First-principles data

Crystal; Symmetry; Case; Functional; Remark; Result
W on Ga's site with added H near the interface of amorphous SiO2 on β-Ga2O3(-201); -; 2.6 Å into the β-Ga2O3 from interface 1; r2SCAN meta-GGA; "one site in one model; not checked against measurements"; "binding energy (positive if bound) relative to interstitial H 5.2 Å into the β-Ga2O3 (Fermi level at the VBM of β-Ga2O3) -0.98 eV; binding energy (positive if bound) relative to interstitial H 5.2 Å into the β-Ga2O3 (Fermi level at mid-gap of β-Ga2O3) -0.65 eV"
CoSi (cobalt monosilicide); #198; I bound to the Co vacancy, I coordinated by 6 Co and 7 Si, one Si displaced from its site onto the Co sublattice, vacancy formation energy included, I from HI with H2 as by-product, removed Co referenced to elemental Co; r2SCAN meta-GGA; not checked against measurements; "solution energy without ZPE correction 10.05 eV; heat of solution with zero-point correction 10.08 eV"
polar o-phase HfO2 (Pca21, No. 29) with anion-site fractions of 1.56% N and 1.56% F; -; unstressed, Hf32O62NF simulation cell, uniform polarization switching through a tetragonal intermediate structure; r2SCAN+rVV10; -; "volume per cation at the transition state 33.17 Å3; calculated bandgap (at the transition state) 4.8 eV"
monoclinic zirconium dioxide; #14; Os_{Zr}, charge 0, spin 1, about C1 symmetry, nucleus: Zr with 7 O at 2.04 to 2.31 Å, 3.41 Å from the atom with the most spin; HSE06 hybrid DFT; "hardly checked against measurements for such a metal; the isotropic part is numerically unsure by about 3 MHz; the isotropic part lacks core polarization"; "smallest-magnitude principal value of the ⁹¹Zr hyperfine tensor -5.50 MHz; zirconium-91 principal hyperfine coupling (intermediate in magnitude) -6.00 MHz; ⁹¹Zr principal hyperfine coupling constant of largest magnitude -7.45 MHz"
bare Al(111); -; "surface Al atom (bonded to 6 Al, and to N of the adsorbate; 1.3 Å below the adsorbate-free surface's top heavy atom; one of 2 alike) beside reacted NF3 (split into N (on Al) and 3 × F (on Al)), coverage 0.91 per nm²"; PBEsol ΔSCF on r2SCAN+rVV10 geometries; "its lab check passed, but had no case like this; other products may be lower"; "BE(Al 2p3/2) relative to the Fermi edge with single-line experimental calibration 72.90 eV; Al 2p3/2 chemical shift referenced to the substrate's own Al 2p3/2 line 0.26 eV"
2H-tungsten disulphide; -; H_{i}-Mo_{W} pair, 2H polytype, at the measured lattice, charge 0, Cs symmetry, local vibrational mode: the 3rd highest of 4, a bend or wag of H across its bond to S; r2SCAN meta-GGA; -; harmonic vibrational wavenumber 595 cm-1
amorphous oxide with a metal composition of In:Ga:Zn = 1:2:1; -; "Ga atom (bonded to 4 O; 3.71 Å from the defect) at an O vacancy holding one H (charge -1; as H on metal; the missing O was bonded to 1 In, 1 Ga and 1 Zn; nearest metals Ga at 1.8 Å, Zn at 2.1 Å, In at 2.6 Å, Zn at 3.0 Å and Ga at 3.2 Å)"; r2SCAN meta-GGA; "not checked against measurements; a learned potential made the glass; it may ionize in a larger cell; metals trap two of the electrons, and in HSE06 such forms are almost never as stable as charge +1; without the cell's charged background, about 0.2 eV higher per unit of positive charge; with the core hole its sign may differ"; "initial-state contribution to the Ga 1s binding energy shift from the average over Ga atoms in the defect-free film -0.31 eV; ΔE_B(Ga 1s, initial state) with respect to the same site in the defect-free cell -0.30 eV"
bare AlN(10-10); -; reaction MeOH → OMe* + H* (dissociative adsorption), 0.93 nm² cell; r2SCAN+rVV10; -; "Bader charge of the reacting Al atom at the transition state 2.51 e; Bader charge of the reacting N atom at the transition state -2.36 e; Bader charge of the reacting O atom at the transition state -1.31 e; Bader charge of the reacting H atom at the transition state 0.59 e"
pristine Mo(110); -; "band of the wag of H bonded to Mo and Si (mixed with the motion of the slab's own bonds; one mode per cell) at the reacting site after the step Si2H6 → SiH3* + SiH3*, 1.1 nm² per periodic cell"; r2SCAN+rVV10; "not checked against measurements; the product may have lower forms"; absolute IR intensity A per cell (E-field perpendicular to the surface) 1.0 km/mol
single Fe atom inserted into an amorphous SiN:H network with 20 at.% H; -; lowest-energy site per supercell, averaged over supercells; HSE06 on r2SCAN geometries; "not checked against measurements; the glass is a bond-switching model; the guest binds to a flaw of the glass in some cells; inside a band"; (2+/3+) triple donor level above the valence band -0.36 eV
the reaction (CH3)3CNH2* → CH3C(CH2)(CH3)NH2* + H* on Ru(0001) precovered with 2.0 CH2CHCHCH2 per nm²; -; 1.02 nm² cell; harmonic transition-state theory on rev-vdW-DF2; "this method missed its lab check on clean surfaces' barriers; may be too fast, as any rise to the separated fragments isn't counted"; "log10 of the rate constant of the forward reaction in s⁻¹ at 200 °C 6.0; log10 of the rate constant of the forward reaction in s⁻¹ at 300 °C 7.1; log10 of the rate constant of the forward reaction in s⁻¹ at 400 °C 7.9"
clean (2×2)-reconstructed GaN(000-1) with gallium adatoms; -; "reaction B(C2H5)3(g) → B(C2H5)2* + C2H5* (dissociative adsorption; B(C2H5)2 goes to the N rest atom and C2H5 to the Ga adatom) at an adatom and the nearest rest atom (bare Ga and bare N), in-plane supercell area 1.05 nm²"; HSE06-D3(BJ)//r2SCAN+rVV10; r2SCAN+rVV10 missed its lab check on barriers; "energy barrier measured from the adsorbed state 0.29 eV; TS energy vs. separated reactants -0.99 eV; E_a,rev 2.49 eV; overall barrier height, largest energy difference between any state and a later, higher one 0.29 eV"
gaseous Co(vtms)(CO)(NO); -; name: carbonyl(nitrosyl)(vinyltrimethylsilane)cobalt; G0W0@ωB97X-D3(BJ)//ωB97X-D3(BJ); "not checked against measurements; spin-contaminated"; "IE of occupied level 31, numbered from the top with degenerate levels merged 19.1 eV; IE of occupied level 32, numbered from the top with degenerate levels merged 19.3 eV; IE of occupied level 33, numbered from the top with degenerate levels merged 20.6 eV; IE of occupied level 34, numbered from the top with degenerate levels merged 22.1 eV; IE of occupied level 35, numbered from the top with degenerate levels merged 22.2 eV; IE of occupied level 36, numbered from the top with degenerate levels merged 23.0 eV"
(101) surface of α-cristobalite SiO2 with 4.9 Q³ silanols/nm²; -; band of the torsion of OH bonded to Si (one mode per cell) at the reacting site after the step O-H* + SiMe3(OMe) → O-SiMe2(OMe)* + CH4, 1.6 nm² per periodic cell; r2SCAN+rVV10; "such values missed their lab check in r2SCAN+rVV10; the product may have lower forms; less sure, as it couples to atoms that were held"; "ω_harm 629 cm-1; harmonic wavenumber ν̃ of the deuterated analogue (D instead of H) 456 cm-1"
ferroelectric orthorhombic hafnia; -; La_{Hf}, charge +2, spin 3/2, about C1 symmetry, nucleus: O with 1 O at 2.08 Å, 2 Hf at 2.09 to 2.11 Å and 1 La at 2.31 Å, 5.19 Å from the atom with the most spin; HSE06 hybrid DFT; "a lower, rearranged state exists; the ground state is unsure; the defect's images may have set the spin's place; the electron may be partly the host's own"; p-orbital spin population in the atom's PAW sphere 0.458 electrons
aqueous conversion of [Ce(C4H5NO4)(H2O)6]⁺ (tricapped trigonal prismatic, doublet, ligand bound by 1 amine N and 2 carboxyl O) to [Ce(C4H6NO4)(OH)(H2O)6]⁺ (square antiprismatic, doublet, ligand bound by 1 carboxyl O, protonated at amine N); -; "balanced by liquid water; ligand, in any protonation state: L-aspartate"; ωB97M-V/SMD//B3LYP-D4 with no outer waters; not checked against measurements; ΔG⦵ at 25 °C 32.1 kJ/mol